First-principles data

We ran DFT-r2SCAN on orthorhombic AgAu₂CsS₂ [Cmcm, orthorhombic] and found that its electronic permittivity by r2SCAN is 5.05.
We ran DFT-r2SCAN on orthorhombic AuBiRb₂ [Cmcm, orthorhombic] and found that its electronic permittivity by r2SCAN is 7.38.
We ran DFT-r2SCAN on tetragonal CuInSe₄Sn [I-4, tetragonal] and found that its electronic permittivity by r2SCAN is 9.02.
We ran DFT-r2SCAN on tetragonal BeCl₄Li₂ [I-42m, tetragonal] and found that its electronic permittivity by r2SCAN is 2.44.
We ran DFT-r2SCAN on tetragonal YOI (yttrium oxyiodide) [P4/nmm, tetragonal] and found that its electronic permittivity by r2SCAN is 4.52.
When cubic BeCuP [F-43m, cubic] is calculated with DFT-r2SCAN, the electronic permittivity by r2SCAN is 14.29.
When hexagonal CsPZn [P6₃/mmc, hexagonal] is calculated with DFT-r2SCAN, the electronic permittivity by r2SCAN is 7.20.
When Li2CaGeO4 [I-42m] is calculated with DFT-r2SCAN, the electronic permittivity by r2SCAN is 3.12.
We ran DFT-r2SCAN on monoclinic AlCs₃O₃ [P2₁/c, monoclinic] and found that its electronic permittivity by r2SCAN is 3.15.
When orthorhombic Ba₂Pb [Pnma, orthorhombic] is calculated with DFT-r2SCAN, the electronic permittivity by r2SCAN is 18.01.
When tetragonal BiCaCs [P4/nmm, tetragonal] is calculated with DFT-r2SCAN, the electronic permittivity by r2SCAN is 6.12.
When rhombohedral NaPF₆ (sodium hexafluorophosphate) [R-3, rhombohedral] is calculated with DFT-r2SCAN, the electronic permittivity by r2SCAN is 1.74.
We ran DFT-r2SCAN on hexagonal AlKO₄Si [P6₃, hexagonal] and found that its electronic permittivity by r2SCAN is 2.36.
We ran DFT-r2SCAN on monoclinic NaSbS2 [C2/c] and found that its electronic permittivity by r2SCAN is 6.87.
We ran DFT-r2SCAN on CuSe2Br [P21/c] and found that its electronic permittivity by r2SCAN is 7.90.
When monoclinic H₄O₈Si₃ [C2, monoclinic] is calculated with DFT-r2SCAN, the electronic permittivity by r2SCAN is 2.22.